DFT results

isolated neutral Be–K diatomic system, lowest-lying state found, measured from the free-atom dissociation limit
functional: scalar-relativistic Hartree-Fock
remark: not checked against measurements
energy relative to the separated atoms at R = 2.2 Å: 1.867 eV
energy relative to the separated atoms at R = 2.4 Å: 1.251 eV
energy relative to the separated atoms at R = 2.6 Å: 0.798 eV
energy relative to the separated atoms at R = 2.8 Å: 0.434 eV
energy relative to the separated atoms at R = 3 Å: 0.214 eV

an isolated pair of neutral La and Hg atoms, lowest electronic state found, relative to the separate atoms
functional: scalar-relativistic PBE0
remark: not checked against measurements
energy relative to the separated atoms at R = 1.5 Å: 44.49 eV
energy relative to the separated atoms at R = 1.6 Å: 30.65 eV
energy relative to the separated atoms at R = 1.8 Å: 14.69 eV
energy relative to the separated atoms at R = 2 Å: 6.990 eV
energy relative to the separated atoms at R = 2.2 Å: 3.134 eV
energy relative to the separated atoms at R = 2.4 Å: 1.188 eV

an isolated pair of neutral Na and Si atoms, lowest electronic state found, relative to the separate atoms
functional: scalar-relativistic PBE0
remark: not checked against measurements
energy relative to the separated atoms at R = 1.4 Å: 9.675 eV
energy relative to the separated atoms at R = 1.5 Å: 7.020 eV
energy relative to the separated atoms at R = 1.6 Å: 4.948 eV
energy relative to the separated atoms at R = 1.8 Å: 2.000 eV
energy relative to the separated atoms at R = 2 Å: 0.217 eV
energy relative to the separated atoms at R = 2.2 Å: -0.768 eV

an isolated pair of neutral As and Tl atoms, lowest electronic state found, relative to the separate atoms
functional: scalar-relativistic CCSD(T)
remark: not checked against measurements; lacks spin-orbit coupling, which matters here
energy relative to the separated atoms at R = 1.1 Å: 139.7 eV
energy relative to the separated atoms at R = 1.2 Å: 88.16 eV
energy relative to the separated atoms at R = 1.3 Å: 56.13 eV
energy relative to the separated atoms at R = 1.4 Å: 35.86 eV
energy relative to the separated atoms at R = 1.5 Å: 22.81 eV
energy relative to the separated atoms at R = 1.6 Å: 14.32 eV